{"compound": "HfZrIr6B", "space_group": "F-43m", "method": "PBEsol", "atomic volume [A^3/atom]": 14.3}
{"compound": "KInP2S7", "space_group": "C2", "system": "at 1 GPa", "method": "MGGAC", "calculated VBM–CBM gap [eV]": 3.06}
{"compound": "Zr3S2Se2Te2", "space_group": "P3m1", "system": "on the lattice of Mo3S2Se2Te2", "method": "optB88-vdW", "electronic DOS in a window of about ±0.2 eV centered on the Fermi energy [states/eV per atom]": 0.605}
{"compound": "Fe7Pt9", "space_group": "I4/mmm", "method": "r2SCAN", "remark": "not the ground state", "enthalpy of formation [eV/atom]": -0.22}
{"compound": "tetragonal Al8Pb", "space_group": "I4/mmm, no. 139", "method": "r2SCAN", "remark": "doubtful: the k-mesh, or the interpolation on it, may be too coarse", "unit-cell parameter a [angstrom]": 8.948, "length of lattice vector c [angstrom]": 4.017}
{"compound": "tetragonal InAl4N2As3", "space_group": "I-4m2, no. 119", "method": "SCAN", "electronic DOS in a window of about ±0.2 eV centered on the Fermi energy [states/eV per atom]": 0.106}
{"compound": "MgHgPb2As4", "space_group": "I-4", "system": "+0.5% biaxial strain in the (001) plane", "method": "r2SCAN", "unit-cell parameter a [angstrom]": 6.225, "length of lattice vector c [angstrom]": 12.30, "ρ [g/cm³]": 6.544, "mean NN distance [angstrom]": 2.656, "shortest As–X distance (X in the first shell) [angstrom]": 2.626, "maximum first-shell As–neighbour separation r_max [angstrom]": 2.726}
{"compound": "tetragonal PbCd4S3Te2", "space_group": "I4/mmm, no. 139", "method": "PBEsol", "atomic volume [A^3/atom]": 24.0}
{"compound": "monoclinic TaMnSe5", "space_group": "P2_1/m, no. 11", "system": "+1.5% [010] uniaxial strain", "method": "rVV10", "remark": "not the ground state", "atomic volume [A^3/atom]": 22.7}
{"compound": "tetragonal La3Ni2N6", "space_group": "I4/mmm, no. 139", "method": "r2SCAN", "remark": "not the ground state; doubtful", "ρ [g/cm³]": 6.638, "mean NN distance [angstrom]": 2.169, "unit-cell parameter a [angstrom]": 3.821, "length of lattice vector c [angstrom]": 21.19, "average N-site bond length (first coordination sphere) [angstrom]": 2.180}
{"compound": "orthorhombic ordered ZnSe0.125Te0.875", "space_group": "Pmm2, no. 25", "method": "HISS", "average electron effective mass [m₀]": 0.15}
{"compound": "tetragonal ScCr4C4", "space_group": "I4/m, no. 87", "system": "under an applied pressure of 2 GPa", "method": "WC", "electronic DOS in a window of about ±0.2 eV centered on the Fermi energy [states/eV per atom]": 0.770}